Simulation summary

Crystal & Space group & System & Functional & Remark & Surface energy γ [J m⁻²] & measured \\
\hline
Au$_{8}$Pd$_{2}$Y (100) surface & C2/m, no. 12 & 21.6 Å film & r2SCAN & - & 1.2 & - \\
Ag5Cu3 & I4mm & (100) surface, 3.9 Å film & HSE06 & doubtful: it includes the strain energy of another functional's geometry & 1.0 & - \\
RbScTe2 & R-3m & (11-20) surface, 8.5 Å film & HISS & doubtful: it includes the strain energy of another functional's geometry & 0.4 & - \\
Ti2Ni2Al & P4/mbm & (100) surface, 13.4 Å film & HSE12s & doubtful: it includes the strain energy of another functional's geometry & 2.5 & - \\
NiCoZrHf (110) surface & Amm2, no. 38 & 6.3 Å film & PBEsol & - & 2.0 & - \\
NaBTiO4 & I-4 & (100) surface, 12.3 Å film & HSE06 & - & 1.9 & - \\
Zn$_{2}$CdRb$_{2}$O$_{4}$ (110) surface & C2/m, no. 12 & 9.8 Å film & MACE-MPA-0 (machine-learned potential) & - & 0.4 & - \\
thortveitite-type scandium pyrogermanate (110) surface & - & 15.4 Å film & HSEsol & doubtful: it includes the strain energy of another functional's geometry & 1.0 & - \\
TlFe$_{2}$Se$_{2}$ (100) surface & I4/mmm, no. 139 & 7.2 Å film & PET-OMat-S (machine-learned potential) & - & 0.5 & - \\
Ta & Im-3m & (001) surface, 14.8 Å film & HSEsol & doubtful: it includes the strain energy of another functional's geometry & 2.7 & Ta (bcc, Im-3m): mean surface energy 2.9 J/m² (best value, extrapolated to 0 K) \\
IrV$_{2}$WO$_{8}$ (100) surface & Imm2, no. 44 & 9.8 Å film & vdW-DF-C09 & doubtful: it includes the strain energy of another functional's geometry & 1.4 & - \\
AlCuRhSc (110) surface & F-43m, no. 216 & 10.9 Å film & HSE06 & doubtful: it includes the strain energy of another functional's geometry & 1.4 & - \\